{"formula": "a-InGaZnO4 (cooling rate 3 K/ps)", "case": "O atom (bonded to 3 In and 1 Ga; 3.89 Å from the defect) at interstitial H (charge +1; as a hydroxyl; nearest metals Zn at 2.3 Å, Ga at 2.4 Å, Zn at 2.4 Å, In at 2.6 Å and Zn at 2.7 Å)", "xc": "HSE06 on r2SCAN geometries", "remark": "such values missed their lab check; a learned potential made the glass", "quadrupole coupling C_Q of ¹⁷O [MHz]": -3.18}